[PBEsol] CuScGe (space group P31m), Al replacing Ge (next to 3 Cu and 6 Sc), substitution level 1/9: density of states within about 0.4 eV of the Fermi level = 0.313 states/eV per atom
[HSE06] indium phosphide (100) surface (space group P42/mnm), t_film = 7.2 Å: mean distance to the nearest neighbour = 2.489 Å, distance between the film's outermost nuclei = 4.844 Å, shortest distance between two atoms = 2.455 Å
[PBEsol] YCu3Al2 (space group P6/mmm): density of states within about 0.4 eV of the Fermi level = 0.455 states/eV per atom
[PBEsol+DMFT] NiInSb (110) surface (space group F-43m), t_film = 6.6 Å: calculated band gap = 0.00 eV
[HSEsol] calcium zinc oxysulfide (11-20) surface (space group P63mc), t_film = 9.3 Å: electron affinity = 2.02 eV
[r2SCAN] Ni2CaSiAs (space group I4mm): density of states within about 0.4 eV of the Fermi level = 0.596 states/eV per atom
[HISS] SnAu5 (space group R32), Pd replacing Sn, substitution level 1/4 (remark: doubtful): density of states within about 0.4 eV of the Fermi level = 0.298 states/eV per atom
[PBEsol] LuLiTe2 (11-20) surface (space group R-3m), t_film = 6.3 Å: electron affinity = 3.72 eV
[DSH] chalcopyrite cadmium silicon arsenide (space group I-42d), Sc replacing Cd, substitution level 1/8: calculated widest gap near the Fermi level = 1.222 eV, calculated gap between filled and empty levels = 0.000 eV, net spin moment of the cell = 1 μB, largest spin moment on one atom = 0.305 μB; vs experimental value: undoped CdSiAs2 (chalcopyrite, I-42d): band gap 1.55 eV (at Γ)
[r²SCAN+D3(BJ)-ATM] AlCuPt2 (space group P4/mmm), Ta replacing Al, substitution level 1/8: density of states within about 0.4 eV of the Fermi level = 0.229 states/eV per atom
[CAM-B3LYP] vysotskite (palladium sulfide), Cr replacing Pd (site 2 of 3), substitution level 1/16: calculated widest gap near the Fermi level = 3.543 eV, calculated gap between filled and empty levels = 3.543 eV, net spin moment of the cell = 4 μB, largest spin moment on one atom = 3.599 μB; vs experimental value: undoped PdS (P42/m): band gap 1.6 eV
[r²SCAN+D3(BJ)-ATM] AlGaAs2 (space group P3m1), neutral missing Al atom (site 2 of 3), 48 atoms per supercell (remark: doubtful: the moment doesn't fit the electron count, so bands are partly filled on this k-mesh): net spin moment of the cell = 1.14 μB, largest spin moment on one atom = 0.262 μB